| Compound | Symmetry | Theory | Distance to the next valence band [eV] |
|---|---|---|---|
| BaSiN2 | Cmce, #64 | r2SCAN | 0.19 |